{"compound": "orthorhombic CrB(001) slab", "system": "thickness t = 5.8 Å", "method": "GGA-PBEsol", "magnetic moment [μ_B/atom]": 0.29}
{"compound": "MgCuClBr₃", "space_group": "Cm", "system": "freestanding sheet, 1L", "method": "PBE+D3(BJ)", "magnetic moment [μ_B/atom]": 0.16}
{"compound": "MnFeB₂", "system": "thin (100)-oriented layer, roughly 7 angstroms thick, using the ordered phase's crystallographic axes, outermost iron atoms replaced by ruthenium", "method": "GGA-PBEsol", "magnetic moment [μ_B/atom]": 0.76}
{"compound": "MnFe2Co2", "space_group": "Immm", "system": "(001) surface, 12.3 Å film", "method": "r2SCAN+rVV10", "magnetic moment [μ_B/atom]": 2.42}